DFT results

Calculations on rock-salt SrS (Fm-3m) (+0.5% uniaxial strain along [001]) with optB86b-vdW (remark: doubtful) yield an electron effective mass of 0.41 m_e. With PBE+D3(BJ), we obtain for Mg3ZnF8 (Immm) an electron effective mass of 0.52 m_e. With PBE, we obtain for 3C-SiC (F-43m) (at 5 GPa) an electron effective mass of 0.29 m_e. Experimentally, SiC (zincblende, F-43m) at ambient pressure has an electron mass of 0.31 m_e. Calculations on BeZn2S3 (P3m1) ((10-10) in-plane biaxial strain of +3%) with LDA yield an electron effective mass of 0.21 m_e. With PBEsol, we obtain for SnSiO4 (Cmmm) an electron effective mass of 0.27 m_e. Calculations on hexagonal Li3P (P63/mmc) (+1% biaxial strain in the (11-20) plane) with PBEsol yield an electron effective mass of 0.29 m_e. Calculations on SrMg2N2 (P-3m1) (+1.6% biaxial strain in the (0001) plane) with PBE yield an electron effective mass of 0.16 m_e. Calculations on ScGaN2 (P3m1) ((0001) in-plane biaxial strain of +2%) with r²SCAN yield an electron effective mass of 0.20 m_e. Calculations on wurtzite AlN (P63mc) (-0.75% biaxial strain in the (0001) plane) with AM05 yield an electron effective mass of 0.30 m_e. Calculations on CaAl2Si2-type BaMg2As2 with GLLB-SC yield an electron effective mass of 0.39 m_e. Calculations on rock-salt LiCl (Fm-3m) (at 4 GPa) with PBE (remark: doubtful) yield an electron effective mass of 0.43 m_e. Calculations on zinc-blende aluminum monophosphide with r²SCAN yield an electron effective mass of 0.32 m_e.